Computed values

[r2SCAN+rVV10] NbCo4Ni (F-43m), neutral Nb-on-Ni antisite, 24-atom cell (remark: doubtful): net spin moment of the cell = 25.42 μB
[LDA] RuCs2Cl2Br4 (I4/mmm, no. 139), neutral Cl vacancy, 36-atom simulation cell (remark: doubtful: the moment doesn't fit the electron count, so bands are partly filled on this k-mesh): net spin moment of the cell = 5.361 μB, largest spin moment on one atom = 1.308 μB